We ran PBE+D4 on trigonal Al4TeSe2S (P3m1, No. 156) and found that its electron band mass is 0.45 mₑ. When monoclinic GeSiO4 (Cc, No. 9) (+1.6% (001) biaxial strain) is calculated with revPBE, the electron band mass is 0.78 mₑ. We ran WC on cubic PbSnO3 (Pm-3m, No. 221) (external pressure of 5 GPa) and found that its electron band mass is 0.23 mₑ. When orthorhombic Pb2ZrTiO6 (Amm2, No. 38) is calculated with DFT-PBE (remark: doubtful), the electron band mass is 0.80 mₑ. When monoclinic CuGaSiO4 (Cc, No. 9) (+1% (001) biaxial strain) is calculated with DFT-r2SCAN, the electron band mass is 1.07 mₑ. We ran DFT-PBE on tetragonal CsPbI3 (P4/mbm, No. 127) (+1% (001) biaxial strain) and found that its electron band mass is 0.20 mₑ. We ran DFT-PBEsol on Ba2ZrSnO6 (P4/mmm) and found that its electron band mass is 0.31 mₑ. When YAlPAs (R3m) is calculated with DFT-PBE, the electron band mass is 0.59 mₑ. We ran TPSS on monoclinic WO3 (P21/c, No. 14) (remark: doubtful) and found that its electron band mass is 0.39 mₑ. When rhombohedral GaIn4P4As (R3m, No. 160) is calculated with SCAN, the electron band mass is 0.06 mₑ. When tetragonal Ga4AlP5 (I-4, No. 82) is calculated with DFT-PBEsol, the electron band mass is 0.32 mₑ. We ran optB88-vdW on trigonal SnSi4C5 (P3m1, No. 156) (-2% strain applied along the [1-100] axis) and found that its electron band mass is 0.38 mₑ. When rhombohedral Sc5B2N7 (R3m, No. 160) is calculated with DFT (LDA), the electron band mass is 2.15 mₑ. We ran PBEsol+D3 on Sb4S3Se3 (Pmc21) (+3.6% uniaxial strain along [001], other dimensions held) and found that its electron band mass is 0.36 mₑ. When ScAl3N4 (Cm) is calculated with DFT-r2SCAN (remark: doubtful), the electron band mass is 0.35 mₑ. When Ruddlesden-Popper Sr2ZrO4 (I4/mmm, No. 139) is calculated with revTPSS (remark: doubtful), the electron band mass is 0.52 mₑ. We ran DFT-PBEsol on NaScHf2O6 (I-42m) (remark: doubtful) and found that its electron band mass is 3.86 mₑ. We ran GFN1-xTB (tight binding) on monoclinic Si2GeN4 (P21/m, No. 11) and found that its electron band mass is 0.96 mₑ. When orthorhombic Si2SnGeO8 (Cmm2, No. 35) is calculated with TPSS, the electron band mass is 0.30 mₑ. We ran DFT-PBEsol on orthorhombic BaPbSi2O6 (Amm2, No. 38) and found that its electron band mass is 0.49 mₑ. We ran vdW-DF-cx on trigonal MgZn5Se3Te3 (P3m1, No. 156) ([11-20], [0001] shear strain component = +1.12%) (remark: doubtful: the differences between the cells may be largely numerical noise or rounding) and found that its electron band mass is 0.12 mₑ. We ran rev-vdW-DF2 on rhombohedral SnGeSTe (R3m, No. 160) ([1-100], [0001] shear strain component = +3.38%) (remark: doubtful: the gap is so narrow that the bands may be inverted) and found that its electron band mass is 0.15 mₑ. We ran DFT-PBE on trigonal GaAl7N8 (P3m1, No. 156) (-0.75% (0001) biaxial strain) and found that its electron band mass is 0.31 mₑ. We ran DFT-PBE on orthorhombic InGaAl2Sb4 (Pmm2, No. 25) (remark: doubtful) and found that its electron band mass is 0.13 mₑ. When monoclinic NaLi2Bi3S6 (C2/m, No. 12) is calculated with DFT-PBE, the electron band mass is 0.26 mₑ. When orthorhombic GeSi7 (Amm2, No. 38) (+1% (100) biaxial strain) is calculated with rSCAN, the electron band mass is 0.32 mₑ. We ran DFT-PBE on VTaO4 (R-3m) and found that its electron band mass is 0.80 mₑ. When monoclinic LaYO3 (C2/m, No. 12) (-3% (001) biaxial strain, out-of-plane dimension fixed) is calculated with PW91, the electron band mass is 1.30 mₑ. When monoclinic SnSi2O6 (C2, No. 5) is calculated with RPBE, the electron band mass is 0.70 mₑ. When orthorhombic Al2O3 (Pnnm, No. 58) (external pressure of 8 GPa) is calculated with DFT-r2SCAN, the electron band mass is 0.40 mₑ. When trigonal GeBi3SbTe7 (P3m1, No. 156) (external pressure of 1 GPa) is calculated with DFT-PBE (remark: doubtful: the gap is so narrow that the bands may be inverted), the electron band mass is 0.11 mₑ. When orthorhombic NaAs (P212121, No. 19) (external pressure of 2 GPa) is calculated with DFT-PBEsol, the electron band mass is 0.27 mₑ.